DFT results

zinc-blende ZnSe [F-43m], Ni on Zn's site, net spin 2 μB at charge 0 and 1 μB at charge -1 by DFT (r2SCAN) (remark: such values missed their lab check) => relaxation energy in charge state 0, from the equilibrium geometry of charge state -1 0.20 eV, dimensionless Huang–Rhys coupling constant S for the defect relaxing in charge state 0 from its charge -1 geometry 12, effective vibrational quantum ħΩ at charge 0 along the generalized coordinate Q between charge states 0 and -1 14 meV, relaxation energy in charge state -1, from the equilibrium geometry of charge state 0 0.19 eV, dimensionless Huang–Rhys coupling constant S for the defect relaxing in charge state -1 from its charge 0 geometry 11, effective vibrational quantum ħΩ at charge -1 along the generalized coordinate Q between charge states 0 and -1 14 meV